Compound & Symmetry & Method & Remark & E$_{form}$ [eV/atom] \\
\hline
Pt$_4$W & I4/m & OFR2 & doubtful: it includes the strain energy of another functional's geometry & -0.27 \\
Au$_3$RuMg$_4$ & P4/mmm & PBEsol+SOC & doubtful: it includes the strain energy of another functional's geometry & -0.37 \\
AgAuZnGeTe4 & I-4 & PET-OMAD-S (machine-learned potential) & - & -0.07 \\
Sn$_2$Al$_2$O$_7$ & C2/c & revTPSS & doubtful: it includes the strain energy of another functional's geometry & -2.22 \\